DFT results

Formula  System  Functional  Remark  +1/0 CTL referenced to the 4H-SiC VBM [eV]
interstitial H near the interface between nitrided SiO2 and the polar faces of 4H-SiC  1.5 Å into the amorphous SiO2 from interface 1, the Si face, (0001), of 4H-SiC against nitrided SiO2, bonded to 1 C at charge +2, bonded to 1 C at charge -1  DFT (r2SCAN)  one site in one model; includes a wider rearrangement of the stack; not converged with the cell's size; the same calculation in HSE06 missed its lab check  1.10